crystal  symmetry  method  result
BaAg2(CO3)2  #147  r2SCAN+rVV10  V_zz at the Ag nucleus 17.2 ×10²¹ V/m²; EFG asymmetry parameter η at the Ag site 0.00; V_zz at the Ba nucleus -5.30 ×10²¹ V/m²; EFG asymmetry parameter η at the Ba site 0.00; Ba quadrupolar coupling constant C_Q (absolute value) 30.3 MHz; highest nuclear quadrupole resonance frequency of barium 15.1 MHz
Ni14IrCu  #38  r2SCAN  E_form 0.03 eV/atom
Zn2PtO4  #74  r2SCAN  avg. Bader charge (Zn) 1.35 e; avg. Bader charge (Pt) 1.59 e; avg. Bader charge (O) -1.07 e
BiGa2AlSe6  #15  HSE06  computed VBM–CBM gap 2.17 eV
Au4ZnGa2  #166  r2SCAN  calculated density 13.5 g/cc
Ir2PtGe4  #12  r2SCAN  avg. Im ε_inter for λ from 800 to 2500 nm 14
TlCuGaF6  C2  r2SCAN+U  Cu atomic magnetic moment μ(Cu) 0.81 μ_B
Ba3YNb2O9  P-3m1  r2SCAN  ⟨V_Bader⟩(Ba) 22.5 Å³; ⟨V_Bader⟩(Y) 11.8 Å³; ⟨V_Bader⟩(Nb) 9.4 Å³; ⟨V_Bader⟩(O) 13.6 Å³
MgIn5Sn  #123  r2SCAN  V_zz at the Mg nucleus 0.06 ×10²¹ V/m²; EFG asymmetry parameter η at the Mg site 0.00; Mg quadrupolar coupling constant C_Q (absolute value) 0.304 MHz; highest nuclear quadrupole resonance frequency of magnesium 0.091 MHz; V_zz at the Sn nucleus 3.32 ×10²¹ V/m²; EFG asymmetry parameter η at the Sn site 0.00
Sc2PtIn8  #123  r2SCAN  stiffness coefficient c11 118 GPa; stiffness coefficient c12 44.3 GPa; stiffness coefficient c13 56.2 GPa; stiffness coefficient c33 111 GPa; stiffness coefficient c44 21.2 GPa; stiffness coefficient c66 20.7 GPa
CaMg2Ga2  #12  r2SCAN  ⟨V_Bader⟩(Ca) 16.3 Å³; ⟨V_Bader⟩(Mg) 15.2 Å³; ⟨V_Bader⟩(Ga) 35.2 Å³
Zr4RuIr3  I4/mmm  r2SCAN  Im ε_inter at ħω = 3 eV 15; Im ε_inter at ħω = 5 eV 12
Ca2HfZrO6  #14  r2SCAN  cohesive energy including spin-orbit coupling 6.91 eV/atom
NpH3CPO5  #2  HSE06  computed VBM–CBM gap 3.68 eV
ScAu2In2  #59  r2SCAN  occupation n_5p per In atom 2.3; mean energy of the filled indium 5p states measured from the Fermi level -3.39 eV
TiWMoCr  F-43m  r2SCAN  ħω_p 4.46 eV; RMS Fermi velocity 3.83 ×10⁵ m/s; resistivity–mean free path product (ρλ) 10.2 ×10⁻¹⁶ Ω m²